{"formula": "triclinic C20H20AsF6O4S12", "sg": "P-1", "xc": "r2SCAN+rVV10", "occupation n_2p per F atom": 5.4, "barycentre of the filled part of the F 2p band referenced to the Fermi energy [eV]": -6.05}
{"formula": "orthorhombic CsF5NiOTi", "sg": "Imma", "xc": "r2SCAN+U shifted to the HSE06 gap", "n_a(589 nm)": 1.90, "refractive index n_b at 589 nm": 1.61, "refractive index for 589 nm light polarised parallel to the c-axis": 1.62}
{"formula": "YSc3Se2", "sg": "C2/m", "xc": "r2SCAN", "occupation n_4d per Y atom": 2.2, "occupation n_3d per Sc atom": 1.9, "barycentre of the filled part of the Sc 3d band referenced to the Fermi energy [eV]": -1.22, "occupation n_4p per Se atom": 4.7, "barycentre of the filled part of the Se 4p band referenced to the Fermi energy [eV]": -4.78}
{"formula": "tetragonal CaPd4Sn3Sr2", "sg": "P-4m2", "xc": "r2SCAN", "imaginary part of the interband dielectric function at 3 eV": 8.2, "imaginary part of the interband dielectric function at 5 eV": 5.0}
{"formula": "tetragonal CoNi12V3", "sg": "P4/mmm", "xc": "r2SCAN", "ħω_p [eV]": 2.32, "RMS Fermi velocity [×10⁵ m/s]": 1.85, "ρ·λ [×10⁻¹⁶ Ω m²]": 20.9, "minimum plasma frequency [eV]": 2.01, "largest principal value of ω_p [eV]": 2.46, "ρλ along the most favorable axis [×10⁻¹⁶ Ω m²]": 18.4}
{"formula": "B-type Gd2O7Si2", "xc": "r2SCAN", "stiffness coefficient c24 [GPa]": -0.4, "stiffness coefficient c25 [GPa]": 5.8, "stiffness coefficient c26 [GPa]": 1.0, "stiffness coefficient c34 [GPa]": 9.9, "stiffness coefficient c35 [GPa]": 9.8, "stiffness coefficient c36 [GPa]": 1.1}
{"formula": "orthorhombic B4RhSc", "sg": "Cmmm", "xc": "r2SCAN", "mean interband ε″ (800–2500 nm)": 18}
{"formula": "CsCl-type LiHg", "sg": "Pm-3m", "xc": "r2SCAN", "imaginary part of the interband dielectric function at 0.5 eV": 9.1, "imaginary part of the interband dielectric function at 0.75 eV": 12, "imaginary part of the interband dielectric function at 1 eV": 15, "imaginary part of the interband dielectric function at 1.25 eV": 14, "imaginary part of the interband dielectric function at 1.5 eV": 14, "imaginary part of the interband dielectric function at 2 eV": 15}